[DFT (r2SCAN)] B2NaO6Rb2Sc (P-3m1): net magnetic moment = 0.00 μB per atom
[DFT (PBE)] monoclinic dicopper tin trisulfide: net magnetic moment = 0.00 μB per atom
[r²SCAN+U] FeMnO7Y2 (Imma) (remark: the magnetic order is undecided): net magnetic moment = 0.09 μB per atom
[DFT (PBEsol)] Ti2MoZn (Fm-3m): net magnetic moment = 0.00 μB per atom
[DFT (r2SCAN)] MnNa2Se3 (C2/m): net magnetic moment = 0.00 μB per atom
[DFT (r2SCAN)] ScMnCoRu (F-43m): net magnetic moment = 0.00 μB per atom
[DFT (PBE)] cesium tetraiodomercurate(II) (P2_1/m): net magnetic moment = 0.00 μB per atom
[r²SCAN+U] Cs3NiO5Si (P2_1): net magnetic moment = 0.00 μB per atom